Computed values

## clean W(110), reaction Hf(MeCp)2Me(OMe) → Hf(MeCp)2(OMe)* + Me* (Hf(MeCp)2Me(OMe) = methoxo(methyl)bis(methylcyclopentadienyl)hafnium) at a full inhibitor layer of butanal (bound by butanal → C4H7O* + ½ H2; 4.0 per nm²), A = 1.48 nm², P = 10 Pa
transition-state theory on r²SCAN+rVV10 results
remark: not checked against measurements; an unconfirmed saddle; with estimated vibrations
log10 of the prefactor of the reaction from the adsorbed state in s⁻¹ (250 °C): 9.7
log10 of the rate constant of the reaction from the adsorbed state in s⁻¹ (250 °C): -14.7

## amorphous SiO2 with 4.1 OH per nm², reaction O-H* + HfCpCl3 → O-HfCl3* + CpH (HfCpCl3 = trichloro(cyclopentadienyl)hafnium) at a full inhibitor layer of acetic acid (bound by AcOH + OH* → C2H3O2* + H2O; 3.4 per nm²), 1.45 nm² cell, gas at 10 Pa
transition-state theory on r²SCAN+rVV10 results
remark: not checked against measurements; one patch of a glass that a learned potential made; the slab has a lower form; with estimated vibrations
log10 of the prefactor of the reaction from the adsorbed state in s⁻¹ (250 °C): 13.2
log10 of the rate constant of the reaction from the adsorbed state in s⁻¹ (250 °C): -9.6